Calculated properties

When tetragonal dimolybdenum boride(0 0 1) (space group No. 140) is calculated with r2SCAN+rVV10, the γ<sub>surf</sub> is 3.40 J/m2.
When the (111) surface of Sc2Au2Sn (space group P4/mbm) is calculated with r²SCAN, the γ<sub>surf</sub> is 1.20 J/m2.
We ran r2SCAN+rVV10 on the (110) surface of Ce2SbTe (space group P4/mmm) and found that its γ<sub>surf</sub> is 0.76 J/m2.
We ran r2SCAN+rVV10 on inverse perovskite Ba<sub>3</sub>OPb(2 1 1) (space group No. 221) and found that its γ<sub>surf</sub> is 0.68 J/m2.
We ran r2SCAN+rVV10 on beta-molybdenum diboride(01-15) (space group No. 166) and found that its γ<sub>surf</sub> is 3.25 J/m2.
When the (10-11) surface of Ba2AuO2I (space group R-3m) is calculated with r2SCAN+rVV10, the γ<sub>surf</sub> is 0.58 J/m2.
When the (100) surface of TiSi31 (space group I-43m) is calculated with r²SCAN (remark: may be polar), the γ<sub>surf</sub> is 1.50 J/m2.
When AgBa<sub>2</sub>ClO<sub>2</sub>(0001) (space group No. 166) is calculated with r²SCAN, the γ<sub>surf</sub> is 0.49 J/m2.
When FeMg<sub>26</sub>O<sub>27</sub>(1 1 0) (space group No. 225) (another termination) is calculated with r²SCAN, the γ<sub>surf</sub> is 1.10 J/m2.